## bixbyite indium sesquioxide, Ir_In, charge +2, spin 1, on the In site with 6 O at a mean 2.18 Å, about Ci symmetry, nucleus: Ir with 6 O at 1.90 to 2.02 Å, part of the defect and with the most spin
hybrid DFT (HSE06) results
remark: transition-metal guests' couplings missed their lab check; much of the isotropic part may be the PAW potential's error; the PAW potential made test molecules' isotropic parts too large; the orbital term is left out, and may be large; the isotropic part lacks core polarization; in a test radical the isotropic part was over 25% off the all-electron value
¹⁹³Ir A-tensor principal component of least magnitude: -50.9 MHz
¹⁹³Ir A-tensor principal component (middle by magnitude): -81.9 MHz
¹⁹³Ir A-tensor principal component of greatest magnitude: -83.0 MHz